Calculated properties

- InGaZnO4 quenched into the amorphous state at 270 K ps⁻¹, O vacancy holding one H (charge +1): r2SCAN (remark: not checked against measurements; a learned potential made the glass; with the core hole its sign may differ; some sites include a lasting rearrangement of the glass) scatter (1σ) of the initial-state O 1s binding-energy shift (among 24 sites, each averaged over the O within 4 Å of the defect, relative to the same atoms without it) 0.13 eV